{"formula": "first transition state encountered when liquid water cleaves the Ga-P bond of Ga(OH)2(H2O)-PH2 (a cluster representing GaP)", "case": "1 further explicit water, in pure water, hydrolysis; at this point: 3 H transfers", "xc": "B3LYP-D4/C-PCM", "r(Ga–P_leaving) [Å]": 2.378, "imaginary-mode frequency ν_i (magnitude) [cm-1]": 1140}
{"formula": "bare (0001) face of cobalt", "case": "reaction [C4H7O]* + Ru(EtCp)2 → EtCp* + [C4H7O]Ru(EtCp)* (Ru(EtCp)2 = bis(ethylcyclopentadienyl)ruthenium) at a full inhibitor layer of butanal (bound by butanal → C4H7O* + ½ H2; 6.1 per nm²), 1.47 nm² cell, gas at 10 Pa", "xc": "transition-state theory on optB88-vdW//r2SCAN+rVV10", "remark": "not checked against measurements; a structure isn't fully relaxed; a surface atom is drawn up, over an unknown barrier; from a constrained structure, not a true saddle; with estimated vibrations", "log10 of the surface reaction rate constant relative to the adsorbed state, k in s⁻¹, T = 250 °C": -68.2}
{"formula": "gas-phase ion-pair dissociation e⁻ + SiHBr2I → SiHBrI⁺ + Br⁻ + e⁻", "xc": "ωB97M-V//ωB97X-D3(BJ)", "remark": "not checked against measurements", "minimum energy thermochemically required for the reaction at 0 K [eV]": 8.00}
{"formula": "unsupported 5-cation-layer (111) slab cleaved from ferroelectric o-Hf0.5Zr0.5O2 (Pca21)", "case": "polar axis c, Hf and Zr in alternate planes, 1×2 cell, with 1 × (F⁻ added on the positive face and O replaced by F on the negative face) per 91 Å² cell", "xc": "r2SCAN+rVV10", "remark": "not checked against measurements", "average metal–oxygen bond distance for O bonded to 4 cations at the negatively poled surface [Å]": 2.19, "average Bader charge of O bonded to 4 cations at the negative polar face [e]": -1.33}
{"formula": "one K atom on an ideal, vacancy-free GaSe ML membrane (freestanding)", "xc": "RPBE on r2SCAN+rVV10 geometries", "remark": "not checked against measurements", "E_b for penetration through the sheet, from the landing site [eV]": 3.27}
{"formula": "β-Si3N4", "sg": "P6_3/m, no. 176", "case": "oxygen on the nitrogen site, on the N site with 3 Si neighbours at a mean 1.74 Å, net spin 1 μB at charge -2 and 0 μB at charge -3, in a metastable form at charge -2", "xc": "DFT-HSE06", "remark": "it has rearranged away from the named sites; one charge is never the lowest (negative U); such barriers missed their lab check, and real ones can be far lower", "classical activation energy for electron capture at charge -2, from the CC diagram [eV]": 0.40, "electron capture barrier from Marcus theory (initial charge state -2) [eV]": 0.39, "hole capture barrier from Marcus theory (initial charge state -3) [eV]": 1.90}
{"formula": "gas-phase ion-pair formation e⁻ + Zn(NMe2) → Zn⁺ + NMe2⁻ + e⁻", "xc": "r2SCAN-D4//ωB97X-D3(BJ)", "remark": "not checked against measurements", "minimum energy thermochemically required for the reaction at 0 K [eV]": 9.46}
{"formula": "gaseous SiMeCl3", "xc": "PBE0-D3(BJ)", "d(Si-C), centre to ligand [Å]": 1.840, "d(Si-Cl), centre to ligand [Å]": 2.040, "IAO net atomic charge on the central silicon atom [e]": 1.17, "q(Si) of the central atom from Bader analysis [e]": 2.91}
{"formula": "MoOF2(ads) on Mo(321)", "xc": "detailed balance with unit sticking on RPBE//rev-vdW-DF2", "remark": "the same calculation in rev-vdW-DF2 missed its lab check on binding energies; some starts fell apart, so it may be short-lived", "log10 of the desorption rate constant in s⁻¹ at 200 °C": -22.4, "log10 of the desorption rate constant in s⁻¹ at 300 °C": -15.2, "log10 of the desorption rate constant in s⁻¹ at 400 °C": -10.2}
{"formula": "O2 adsorption complex on an isolated two-dimensional WSe2 single layer", "case": "coverage 0.66 per nm², intact", "xc": "r2SCAN+rVV10", "deformation energy of the surface [eV]": 0.00, "deformation energy of the adsorbate [eV]": 0.00, "adsorbate-slab interaction energy, excluding deformation energies [eV]": -0.11, "nonlocal dispersion contribution to the adsorption energy [eV]": -0.08, "ΔE_ZPE on adsorption [eV]": 0.01, "harmonic wavenumber of the highest-frequency adsorbate mode [cm-1]": 1619}
{"formula": "hydroxylated monoclinic ZrO2(-111), with 4.5 bridging OH per nm²", "case": "tricarbonyl(trimethylenemethane)ruthenium adsorbed on a full inhibitor layer of aniline (bound by aniline + OH* → C6H6N* + H2O; 2.3 per nm²), 1.33 nm² cell", "xc": "r2SCAN+rVV10", "closest approach of the molecule's O to any inhibitor H atom [Å]": 2.17, "d(O_ads–Zr_surf), shortest [Å]": 2.57, "elevation of the precursor's Ru above the highest non-hydrogen atom of the undisturbed layer [Å]": 1.1, "net Bader charge of the adsorbed molecule [e]": -0.02}
{"formula": "a 3-atom Ir cluster on Si(111), with one CH3 on each top Si atom", "case": "lowest heaped or upright form", "xc": "r2SCAN+rVV10", "d_min(Ir-Ir) in the cluster [Å]": 2.35, "closest contact with a surface H atom [Å]": 1.81, "Bader charge transfer from the cluster to the support (positive when the cluster loses electrons) [e]": -0.05, "cluster-projected net spin moment, Hirshfeld scheme [μ_B]": 3.0, "binding energy of the cluster to the surface, relative to the free cluster in the same frozen geometry (positive if bound) [eV]": 1.54}